According to PBEsol, the (11-20) surface of Ga2PSb in P3m1 (6.2 Å film) has an electron affinity of 4.58 eV. At the PET-OMAD-S (machine-learned potential) level, barium copper gallium phosphide (BaCuGaP2) in I-4m2 shows an elastic stiffness constant C44 of 21.35 GPa. According to HSE06@PBE, zinc aluminum nitride (Zn3Al2N4) in C2/c has a theoretical electronic band gap of 2.46 eV. According to PBEsol, the (11-20) surface of CoCuSn2 in P-3m1 (7.9 Å film) has a vacuum work function of 4.50 eV. At the PBEsol level, Re substituting for Nb (Re_Nb) in SbNbTe4 in P2/m (1 of 4 replaced) shows a density of states N(E) averaged over approximately EF ± 0.4 eV of 0.512 states/eV per atom. At the PBE level, SnSi4C5 in R3m shows a lattice parameter a of 3.198 Å and a c-axis lattice parameter of 39.48 Å. According to r²SCAN+SOC, ordered Sn0.2Ge0.2Si0.6 in R3m has a density of states N(E) averaged over approximately EF ± 0.4 eV of 0.038 states/eV per atom. At the r²SCAN level, Ni substituting for Si in SrSi2 in P4132 (1 in 16) shows a lattice parameter a of 6.514 Å, a mean dopant–neighbour distance over the 3 closest atoms of 2.259 Å and a ΔV_atom/V_atom of -1.361 %. In experiments on GaSe (phase not stated), the electron affinity is 3.35 eV. According to r²SCAN+D4, a freestanding sheet of γ-gallium(II) selenide in R3m (1L) has an electron affinity of 3.48 eV. At the SevenNet-0 (machine-learned potential) level, iron indium oxide (FeIn2O4) in Fd-3m shows a bulk modulus of 127 GPa. At the PBE level, ordered Cd0.75Zn0.25O in C2/m shows a shortest nearest-neighbor distance of 2.231 Å. Experimentally, SnO2 (P42/mnm) has an ionisation energy of 7.9 eV. According to HSE06@PBE, a sheet of SnO2 in P-3m1 (3 layers) has an IP of 9.58 eV. At the r²SCAN level, a neutral N vacancy (V_N) (site 2 of 2) in Zr5CN4 in C2/m (30-atom simulation cell) shows a mean outward relaxation of the nearest neighbours around the defect of 0.068 Å and a greatest distance moved by any host atom of 0.086 Å. According to r²SCAN, ordered CoGe0.5Si0.5(100) in C2/m (thickness t = 11.6 Å) has a theoretical electronic band gap of 0.00 eV. According to r²SCAN+SOC, a freestanding sheet of ordered Zr0.5Ti0.5Se2 in P2/m (1L) has a vacuum work function of 5.46 eV. At the PBE level, In substituting for W in a sheet of WTe2 (1 in 12) shows a vacuum work function of 4.47 eV.